Task: estimate the harmonic transition-state theory on r2SCAN+rVV10//rev-vdW-DF2 result for the dissociation of adsorbed NH₂NH into adsorbed NH₂N and H on Mo/N-terminated β-Mo₂N(001) (remark: the same calculation in rev-vdW-DF2 missed its lab check on barriers).
Answer: log10 of the forward rate constant in s⁻¹ at 200 °C 0.4, log10 of the forward rate constant in s⁻¹ at 300 °C 2.7, log10 of the forward rate constant in s⁻¹ at 400 °C 4.3 and log10 of the reverse reaction rate per site in s⁻¹ at unit coverages and 300 °C 0.3

Task: estimate the rev-vdW-DF2//r2SCAN+rVV10 result for the reaction SnCl4 → SnCl3* + Cl* (opening one of the surface's Si-O bonds) on dried non-crystalline SiO₂ featuring exposed, strained Si sites and free OH groups at an areal density of 1.4 nm⁻² (cell footprint 1.45 nm²) (remark: r2SCAN+rVV10 missed its lab check on barriers; an unconfirmed saddle; one patch of a glass that a learned potential made; the slab has a lower form).
Answer: transition-state energy relative to the adsorbed state 0.61 eV and ETS − E(separated reactants) -0.09 eV

Task: estimate the DFT (LDA) result for polar orthorhombic (Pca21) ZrO₂ with Sr on 6.25% of the cation sites and compensating vacancies on 3.12% of the O sites, with the dopants filling adjacent cation planes in turn, normal to the polar phase's b axis (zero stress, Zr₃₀Sr₂O₆₂ supercell, single domain, axis 1 ∥ long axis, axis 3 ∥ P (fluorite reference)) (remark: not checked against measurements).
Answer: piezo coefficient d33 -2.2 pm/V, piezo coefficient d31 -0.5 pm/V, piezo coefficient d32 -2.9 pm/V, piezo coefficient d15 -2.7 pm/V, piezo coefficient d24 8.3 pm/V and film piezoelectric modulus d33,f under substrate clamping, along c -3.39 pm/V

Task: estimate the PBE0-D3(BJ)//ωB97X-D3(BJ) result for dissociative ionization of gaseous SiCl₃(OCH₂CF₃) to SiCl₃⁺ + OCH₂CF₃ + 2e⁻ by electron impact (remark: not checked against measurements).
Answer: thermochemical onset at 0 K 12.66 eV